Formula	Symmetry	Method	Remark	Electronic density of states near the Fermi level (within about 0.2 eV) [states/eV per atom]	Average Fermi velocity [10⁵ m/s]
AgMgSn	#107	PBEsol	doubtful	0.365	10.45
Sc2TiZn	#123	mBEEF	-	0.899	2.330